First-principles data

Calculations on a surface Ta atom (bonded to 10 Ta, and to 2 Cl of the adsorbate; level with the adsorbate-free surface's top heavy atom) beside reacted WCl5 (split into ClW (on Ta) and 4 × Cl (on Ta)) on bare Ta(110) (coverage 0.81 per nm²) with r²SCAN ΔSCF on r²SCAN+rVV10 geometries (remark: its lab check passed, but had no case like this; other products may be lower) yield a core-level Ta 4f7/2 binding energy (from the Fermi level, calibrated to one measured line) of 22.21 eV, a core-level Ta 4f7/2 binding-energy shift (relative to the substrate's own line) of 0.64 eV, an initial-state part of the Ta 4f7/2 shift (relative to the substrate's own line) of 0.75 eV and a final-state (screening) part of the Ta 4f7/2 shift (relative to the substrate's own line) of -0.11 eV.